DFT results

crystal	space group	system	method	remark	total magnetic moment per atom [Bohr magnetons per atom]	measured
Cu2CoF4	P4_122	-	PBE+U	-	0.00	-
tetragonal Mn2Sb	P4/nmm	-	PW91	not the ground state	1.82	saturation moment per atom 0.624 μB (Cu2Sb (C38) type, extrapolated to 0 K, magnetization)
Hf3Cr2Sn6	Pmmn	-	DFT (PBE)	-	0.46	-
Mn2Fe3PdNi4	P4mm	+0.5% uniaxial strain along [110]	DFT (PBE)	-	1.84	-
CrMnSe2	P-3m1	at 5 GPa	DFT (r2SCAN)	not the ground state	1.95	-
Ba2TiVS6	P-3m1	+2% biaxial strain in the (0001) plane	DFT (PBEsol)	-	0.02	-
CrFeO3	R3c	+1% biaxial strain in the (0001) plane	DFT (PBE)	-	0.00	-
AlVAs2I2	Amm2	+1.5% uniaxial strain along [100]	PBE+D3(BJ)	-	0.00	-
beta-FeB	Pnma	+2% biaxial strain in the (001) plane, other dimensions held	DFT (r2SCAN)	-	1.03	unstrained FeB (FeB type, Pnma): saturation moment per atom 0.56 μB (bulk magnetic measurements)
NiO	Fm-3m	+0.8% biaxial strain in the (110) plane	DFT (LDA)	not the ground state	0.00	-
Mn2FePtZn4	Pmmm	-	DFT (PBEsol)	-	1.05	-
Ni2AuAg	Pmm2	-3% uniaxial strain along [100], other dimensions held	DFT (PBEsol)	-	0.13	-
CuGaCr2Se6	R3	-	DFT (PBE)	-	0.43	-
MnNiAl	P6_3/mmc	-1% uniaxial strain along [1-100]	DFT (LDA)	-	1.04	-
rock-salt EuS	-	-	TPSS	-	3.47	saturation moment per atom 3.5 μB (fcc)
rutile-type CoF2	-	-	DFT (LDA)	-	0.00	-
VSnSe4	P2/m	+2.4% uniaxial strain along [001]	PBE+D3(BJ)	-	0.12	-
LuMn3Ni4O12	Im-3	-	DFT (r2SCAN)	-	0.80	-
CoCd2TeO6	Fm-3m	on the lattice of CoPb2TeO6	DFT (PBEsol)	-	0.32	-
BiTi2SbO6	Cm	-	DFT (PBE)	-	0.17	-
Lu2NiVO6	P2_1/c	-	PBE+U	-	0.30	-
NiAs-type MnSb	P63/mmc	on the lattice of MnBi	DFT (PBE)	-	1.70	unstrained MnSb (P63/mmc): saturation moment per atom 1.76 μB (0 K)
MnCuCd2	P4/mmm	-	DFT (PBEsol)	-	0.85	-
Ba2NiB2O6	C2/m	-	DFT (r2SCAN)	-	0.00	-
LuFe4Al8	I4/mmm	at 4 GPa	DFT (PBE)	-	0.37	-
TiVO4	Pmn2_1	-	SCAN	-	0.17	-
cubic CaVO3	Pm-3m	at 3 GPa	DFT (PBE)	doubtful	0.07	-
Sr2MnIn2O6	I4/mmm	-	DFT (r2SCAN)	-	0.00	-
NiCr2Se4	Fd-3m	-	DFT (PBE)	doubtful	0.63	-
Bi2CrFeO6	R3	-	vdW-DF-cx	not the ground state	0.75	-
cubic perovskite CaRuO3	-	at 2.5 GPa	BLYP	-	0.36	-
MnGeO3	R3	on the lattice of MnSnO3	DFT (PBE)	-	0.00	-